Computed values

* Ge(110), with one H on each top Ge atom, etch step (*Ge)(*GeH)2GeH + HBr(g) → (*Ge)(*GeH)GeHBr + *GeH2 (HBr breaking the Ge-Ge chain bond), 1.36 nm² cell: r²SCAN+rVV10 bond length d_Ge–Br in the product for the bond formed in the reaction 2.35 Å, bond length d_Ge–H in the product for the bond formed in the reaction 1.52 Å